DFT results

When MgTi3N (R-3m) is calculated with r2SCAN+SOC, the N(E) within ~0.4 eV of EF is 0.707 states/eV per atom.

We ran r2SCAN+rVV10 on Fe on the Hf site (Fe_Hf) (6-fold site) in Hf3Si2 (P4/mbm) (1 in every 18 substituted) and found that its N(E) within ~0.4 eV of EF is 0.568 states/eV per atom, its spin polarisation of the electronic states near the Fermi level is -0.19 %, its net spin magnetization integrated over the cell is 2.014 Bohr magnetons and its maximum site-projected spin moment is 2.918 Bohr magnetons.

When Al on the Si site (Al_Si) (site 3 of 4) in Pt3Ni3Ge2Si4 (Pmm2) (1 in every 16 substituted) is calculated with BEEF-vdW (remark: doubtful: it includes the strain energy of another functional's geometry), the ΔE_sub is -0.73 eV.

We ran DFT-HSE06 on YCuSTe (R-3m) and found that its E_form is -1.36 eV per atom.

We ran DFT-PBEsol on the BaMgPdAl(11-20) surface (R3m) (slab thickness = 6.7 Å) and found that its work function is 2.97 eV.

We ran MS-PBEl on Zr substituting for Hf in HfNiAuAl (P-3m1) (1 in 8) and found that its N(E) within ~0.4 eV of EF is 0.443 states/eV per atom.

When the (110) surface of CoNi4 (I4/m) (3.9 Å film) is calculated with r2SCAN+SOC, the magnetic moment is 1.05 Bohr magnetons per atom.

We ran vdW-DF-cx on a neutral native vanadium interstitial in PtV2Se6 (C2/m) (supercell of 27 atoms) and found that its N(E) within ~0.4 eV of EF is 0.580 states/eV per atom, its spin polarisation of the electronic states near the Fermi level is 27.28 %, its net spin magnetization integrated over the cell is 9.966 Bohr magnetons and its maximum site-projected spin moment is 1.864 Bohr magnetons.